Computed values

crystal & space group & case & method & remark & result \\
\hline
orthorhombic SrRuO$_3$ & - & [010], [100] shear strain component = +3.38% & MACE-MPA-0 (machine-learned potential) & - & elastic strain energy 2.702 meV per atom; shear stress σ$_s$ 2.032 GPa \\
trigonal Mg$_3$Nb$_6$O$_{11}$ & P$\bar{3}$m1 & (0001)-plane biaxial strain: -1.5% & r2SCAN meta-GGA & - & elastic strain energy 6.852 meV per atom; average in-plane normal stress (+ tensile, − compressive) -5.973 GPa \\
tetragonal NbTe$_4$ & P4/mcc & under uniaxial strain of +1.5% in the [001] direction & r2SCAN meta-GGA & - & elastic strain energy 1.809 meV per atom; uniaxial stress σ (positive in tension) 1.287 GPa \\
monoclinic NaHgSe & C2/m & under uniaxial strain of +2% in the [001] direction & MACE-MPA-0 (machine-learned potential) & doubtful: it relaxed to a cell whose proportions differ from the given one's by over 8% & elastic strain energy 0.025 meV per atom; uniaxial stress σ (positive in tension) 0.047 GPa \\